Simulation summary

| formula | space group | case | functional | remark | result |
|---|---|---|---|---|---|
| cubic Cu | Fm3̄m, no. 225 | (100) cleavage through a layer of substitutional Se on Cu sites, Γ_Se = 3.92 nm⁻² (1 per 4 primitive 2D cells), cell charge q = 0, cleaved between atomic planes spaced by 1.79 Å | r2SCAN+rVV10 on r2SCAN geometries | not checked against measurements | Griffith work of fracture after relaxation (both fracture surfaces together) 2.88 J m⁻² |
| initially unpassivated silicon (111), 2×2 adatom model with rest atoms, after adsorbing 2.6 chlorine atoms per nm² | - | removal of one surface atom as SiCl2(g), surface area of 1.53 nm² per cell | r2SCAN+rVV10 | not checked against measurements; a rebuilt layer, which a real surface needn't reach; an upper bound | lowest-energy removal cost among the sites examined, any ligands taken off the surface 4.43 eV |